Simulation summary

- triclinic GaAlS<sub>3</sub> [P1], neutral aluminum vacancy (V<sub>Al</sub>) (4-fold site), 30-atom cell, chemical potentials of the pure elements: r2SCAN meta-GGA E<sub>form</sub> 5.3 eV
- PbGe4O9 [C2], neutral H interstitial, 28-atom cell, from the pure elements: HSE06 hybrid DFT (remark: doubtful: it includes the strain energy of another functional's geometry) E<sub>form</sub> 2.0 eV
- tetragonal Sc<sub>5</sub>Pd<sub>4</sub>Au [P4/mmm], neutral palladium vacancy (V<sub>Pd</sub>) (site 1 of 2), 40-atom cell, chemical potentials of the pure elements: PET-MAD-S 1.6 (machine-learned potential) E<sub>form</sub> 2.5 eV
- Sc3RuGa2Al3 [P31m], neutral Al vacancy, 27-atom cell, from the pure elements: HSE06 hybrid DFT (remark: doubtful: it includes the strain energy of another functional's geometry) E<sub>form</sub> 2.9 eV
- rhombohedral Hf<sub>2</sub>Zr<sub>2</sub>C<sub>3</sub>O [R-3m], neutral carbon vacancy (V<sub>C</sub>) (next to 6 Hf), 32-atom cell, chemical potentials of the pure elements: HSE06 hybrid DFT (remark: doubtful: it includes the strain energy of another functional's geometry) E<sub>form</sub> 1.4 eV
- HfZrS<sub>2</sub>Te<sub>2</sub>, neutral hafnium vacancy (V<sub>Hf</sub>) in a sheet, 36-atom cell, chemical potentials of the pure elements: r2SCAN meta-GGA E<sub>form</sub> 6.5 eV
- tetragonal SnSi<sub>9</sub> [I-4], neutral tin interstitial (Sn<sub>i</sub>), 30-atom cell, Sn-rich growth conditions: MS1 (remark: doubtful: it includes the strain energy of another functional's geometry) E<sub>form</sub> 4.9 eV
- monoclinic HgZn<sub>4</sub>STe<sub>4</sub> [Cm], neutral zinc interstitial (Zn<sub>i</sub>), 30-atom cell, chemical potentials of the pure elements: MS-B86bl (remark: doubtful: it includes the strain energy of another functional's geometry) E<sub>form</sub> 1.5 eV
- Hf2Sn2S3Se5 [P3m1], neutral Hf vacancy (next to 6 Se), 36-atom cell, from the pure elements: r2SCAN+D3(BJ) E<sub>form</sub> 8.2 eV
- TiGeO4 [Cm], neutral O vacancy (site 1 of 8), 36-atom cell, from the pure elements: DFT (PBEsol) E<sub>form</sub> 4.2 eV
- trigonal Rb<sub>2</sub>LiAlH<sub>6</sub> [P-3m1], neutral aluminum-on-lithium antisite (Al<sub>Li</sub>), 60-atom cell, chemical potentials of the pure elements: DFT-LDA (remark: doubtful: it includes the strain energy of another functional's geometry) E<sub>form</sub> 2.7 eV
- PdAg2 [Pnma], neutral Ag vacancy (site 1 of 2), 36-atom cell, Pd-rich: DFT (PBEsol) E<sub>form</sub> 1.2 eV